{"formula": "glassy Al₀.₇₉Hf₀.₂₁O₀.₇₀₅N₀.₆", "xc": "r²SCAN+rVV10", "remark": "a learned potential made the glass", "vibrational specific heat (harmonic, T = 500 K) [J/g·K]": 0.615, "vibrational specific heat (harmonic, T = 600 K) [J/g·K]": 0.647}
{"formula": "glassy 71Al₂O₃–29B₂O₃ (mol%)", "xc": "r²SCAN+rVV10", "remark": "a learned potential made the glass", "κ_min (Cahill-Pohl, 300 K) [W/(m·K)]": 1.4, "Cahill-Pohl minimum thermal conductivity at high temperature [W/(m·K)]": 1.9, "longitudinal elastic wave speed [km s⁻¹]": 7.89, "S-wave velocity [km s⁻¹]": 4.35}